Simulation summary

compound & space group & functional & mean electron mass [m_e] \\
\hline
Ag$_{4}$ClF$_{3}$ & Pmmn & DFT-r2SCAN & 0.38 \\
C18H12CuIN6S2 & P-1 & r²SCAN+rVV10 & 16.00 \\
BaY$_{2}$Te$_{4}$ & Cmcm & r²SCAN+rVV10 & 0.44 \\
SrB2O4 & P21/c & DFT-r2SCAN & 0.87 \\
Cs$_{3}$KV$_{2}$Br$_{9}$ & C2/m & r²SCAN+U+rVV10 & 32.00 \\
cristobalite-type phosphorus oxynitride & I2$_{1}$2$_{1}$2$_{1}$ & DFT-r2SCAN & 0.77 \\
Sb$_{2}$Te$_{5}$ & C2/m & r²SCAN+rVV10 & 0.18 \\
YVF$_{5}$ & C2/c & r²SCAN+U & 0.64 \\
C$_{10}$H$_{10}$O$_{6}$ & P-1 & r²SCAN+rVV10 & 2.20 \\
Pd(NO$_{3}$)$_{2}$ (palladium nitrate) & P2$_{1}$/c & r²SCAN+rVV10 & 12.00 \\
SrZnF$_{4}$ & P2$_{1}$/c & DFT-r2SCAN & 0.55 \\
Ag$_{5}$Br$_{4}$F & R3m & r²SCAN+rVV10 & 0.31 \\
Cs2LiAlAs2 & Ibam & r²SCAN+rVV10 & 0.69 \\
Rb$_{4}$H$_{2}$ClF & P2/m & r²SCAN+rVV10 & 0.53 \\
AgBSe$_{2}$ & C2/c & r²SCAN+rVV10 & 0.63 \\
KNb(PO4)2 & C2/c & DFT-r2SCAN & 2.40 \\